Calculated properties

rock-salt NbC [Fm-3m], (001) surface, 11.1 Å film / LDA+SOC / density of states within about 0.2 eV of the Fermi level: 0.373 states/eV per atom
(110) HfTiSi$_4$ surface [F222], 8.5-Å-thick slab / RPBE / density of states within about 0.2 eV of the Fermi level: 0.600 states/eV per atom
Ta2Mo [Fmmm] / GGA-PBEsol / density of states within about 0.2 eV of the Fermi level: 0.915 states/eV per atom / mean Fermi velocity: 5.498 10⁵ m/s
MnP-type NiSi [Pnma] / vdW-DF-cx / density of states within about 0.2 eV of the Fermi level: 0.239 states/eV per atom
(0001) W$_3$Re surface [R$\bar{3}$m], 4.5-Å-thick slab / r²SCAN / density of states within about 0.2 eV of the Fermi level: 1.133 states/eV per atom
ScRu, film, in (110) orientation,, approx. thickness 9 Å, Ti instead of the outermost Sc / GGA-PBEsol / density of states within about 0.2 eV of the Fermi level: 0.877 states/eV per atom
AlSb, (110) film, about 8 Å thick, with As for the outermost Sb / revPBE / density of states within about 0.2 eV of the Fermi level: 0.254 states/eV per atom
(11$\bar{2}$0) CoPd surface [P$\bar{6}$m2], 6.6-Å-thick slab / GGA-PBEsol / density of states within about 0.2 eV of the Fermi level: 1.322 states/eV per atom / spin polarisation near the Fermi level: -73.60 % / largest spin moment on one atom: 2.037 μB
NbS2 [P63/mmc], sheet, 3 layers / LDA / density of states within about 0.2 eV of the Fermi level: 0.820 states/eV per atom
(10$\bar{1}$0) AlCu surface [R$\bar{3}$m], 5.6-Å-thick slab / GGA-PBE / density of states within about 0.2 eV of the Fermi level: 0.380 states/eV per atom
(110) HfW surface [Pm$\bar{3}$m], 9.3-Å-thick slab / r²SCAN / density of states within about 0.2 eV of the Fermi level: 1.359 states/eV per atom
SnGe [R-3m], (0001) surface, 21.2 Å film, hydrogen-capped / GGA-PBE (remark: doubtful) / density of states within about 0.2 eV of the Fermi level: 0.030 states/eV per atom
(110) TiTaGe$_2$Si$_2$ surface [F222], 8.4-Å-thick slab / r²SCAN / density of states within about 0.2 eV of the Fermi level: 0.558 states/eV per atom
(001) Mn surface [Fm$\bar{3}$m], 14.0-Å-thick slab / GGA-PBE (remark: doubtful) / density of states within about 0.2 eV of the Fermi level: 1.651 states/eV per atom
(111) Te surface [Pm$\bar{3}$m], 3.6-Å-thick slab / r²SCAN / density of states within about 0.2 eV of the Fermi level: 0.740 states/eV per atom
(11$\bar{2}$0) Ti$_4$HgPbC$_2$ surface [P$\bar{6}$m2], 7.8-Å-thick slab / GGA-PBE / density of states within about 0.2 eV of the Fermi level: 0.768 states/eV per atom
zinc-blende GaBi [F-43m], (110) surface, 11.2 Å film / revPBE (remark: doubtful) / density of states within about 0.2 eV of the Fermi level: 0.040 states/eV per atom
FeTe$_2$, film, in (010) orientation,, approx. thickness 9 Å, Se instead of the outermost Te / GGA-PBEsol / density of states within about 0.2 eV of the Fermi level: 0.778 states/eV per atom / spin polarisation near the Fermi level: -28.80 % / largest spin moment on one atom: 1.238 μB
(100) PtCu$_2$ surface [C2/m], 15.8-Å-thick slab / GGA-PBE / density of states within about 0.2 eV of the Fermi level: 0.507 states/eV per atom
TiAl$_2$, film, in (010) orientation,, approx. thickness 12 Å, Ru instead of the outermost Al / GGA-PBE / density of states within about 0.2 eV of the Fermi level: 0.793 states/eV per atom
MgCuSn [F-43m], (110) surface, 4.4 Å film / LDA (remark: doubtful) / density of states within about 0.2 eV of the Fermi level: 0.499 states/eV per atom
(010) VNbS$_4$ surface [Cmmm], 4.1-Å-thick slab / GGA-PBE / density of states within about 0.2 eV of the Fermi level: 1.275 states/eV per atom
Ba$_2$AlSb, film, in (010) orientation,, thickness: approx. 10 Å, indexing: ordered cell / GGA-PBE / density of states within about 0.2 eV of the Fermi level: 0.926 states/eV per atom
HfRu, film, in (110) orientation,, approx. thickness 9 Å, Zr instead of the outermost Hf / LDA / density of states within about 0.2 eV of the Fermi level: 0.708 states/eV per atom
Ag, film, in (11$\bar{2}$0) orientation,, thickness: approx. 7 Å / GGA-PBE (remark: doubtful: the k-mesh, or the interpolation on it, may be too coarse) / density of states within about 0.2 eV of the Fermi level: 0.252 states/eV per atom
W5Mo2 [C2/m], (110) surface, 8.6 Å film / vdW-DF-C09 / density of states within about 0.2 eV of the Fermi level: 0.842 states/eV per atom
(010) Hf$_2$TiCN$_2$ surface [Imm2], 6.8-Å-thick slab / GGA-PBE / density of states within about 0.2 eV of the Fermi level: 0.304 states/eV per atom
In$_2$GaTe$_3$ [Immm] / GGA-PBE / density of states within about 0.2 eV of the Fermi level: 0.443 states/eV per atom
TiSnS$_3$Se [Pm] / r2SCAN+rVV10 / density of states within about 0.2 eV of the Fermi level: 0.125 states/eV per atom
rock-salt TiN [Fm-3m], (110) surface, 5.9 Å film / LDA / density of states within about 0.2 eV of the Fermi level: 0.496 states/eV per atom
ZrMo$_2$S$_6$ [Cm] / SCAN / density of states within about 0.2 eV of the Fermi level: 0.561 states/eV per atom
TiTaC, film, in (11$\bar{2}$0) orientation,, approx. thickness 9 Å, Al instead of the outermost Ta / GGA-PBE / density of states within about 0.2 eV of the Fermi level: 0.580 states/eV per atom